DFT results

At the optB88-vdW//rev-vdW-DF2 level, EtCpH adsorbed on Ni/Si-terminated NiSi(111) (EtCpH: 1-ethylcyclopentadiene) (remark: the same calculation in rev-vdW-DF2 missed its lab check on binding energies) shows a harmonic free energy of adsorption at 10 Pa (200 °C) of -0.50 eV, a harmonic free energy of adsorption at 10 Pa (300 °C) of -0.19 eV and a harmonic free energy of adsorption at 10 Pa (400 °C) of 0.12 eV.
According to DFT (r2SCAN), an O atom (bonded to 2 Ga and 2 Zn; 3.11 Å from the defect) at an O vacancy holding two H (charge +2; as one H on metal and a hydroxyl; the missing O was bonded to 2 In, 1 Ga and 1 Zn; nearest metals Ga at 2.0 Å, In at 2.2 Å, Zn at 2.5 Å, In at 2.5 Å and Zn at 3.2 Å) in InGaZnO$_4$ in the amorphous phase (remark: not checked against measurements; a learned potential made the glass; without the cell's charged background, about 0.2 eV higher per unit of positive charge; with the core hole its sign may differ) has an initial-state O 1s binding-energy shift (relative to its element's mean in the defect-free film) of 0.50 eV and an initial-state O 1s binding-energy shift (relative to the same atom without the defect) of 0.06 eV.